Calculations on a Mo atom occupying an Al lattice site in ordered Ga₀.₂₅Al₀.₇₅P [P-43m, No. 215] (atomically ordered alloy) with HSE06 yield a distance from the Mo atom to its nearest neighbour, P (charge +1) of 2.37 Å, a displacement of the Mo atom from the lattice site (charge +1) of 0.01 Å, a distance from the Mo atom to its nearest neighbour, P (charge 0) of 2.37 Å, a displacement of the Mo atom from the lattice site (charge 0) of 0.00 Å, a distance from the Mo atom to its nearest neighbour, P (charge -1) of 2.36 Å and a displacement of the Mo atom from the lattice site (charge -1) of 0.01 Å.

With HSE06, we obtain for Mo on In's site in zinc-blende InP [F-43m] a distance from the Mo atom to its nearest neighbour, P (charge 0) of 2.38 Å and a displacement of the Mo atom from the lattice site (charge 0) of 0.04 Å.

Calculations on Mo on Al's site in zinc-blende AlP [F-43m] with DD-RSH-CAM yield a distance from the Mo atom to its nearest neighbour, P (charge +1) of 2.37 Å, a displacement of the Mo atom from the lattice site (charge +1) of 0.08 Å, a distance from the Mo atom to its nearest neighbour, P (charge 0) of 2.40 Å, a displacement of the Mo atom from the lattice site (charge 0) of 0.06 Å, a distance from the Mo atom to its nearest neighbour, P (charge -1) of 2.43 Å and a displacement of the Mo atom from the lattice site (charge -1) of 0.01 Å.